{"formula": "Li2ZnGeS4", "sg": "Pc", "xc": "r²SCAN", "mean on site force constant (Li) [N/m]": 48, "mean on site force constant (Zn) [N/m]": 109, "mean on site force constant (Ge) [N/m]": 269, "mean on site force constant (S) [N/m]": 142}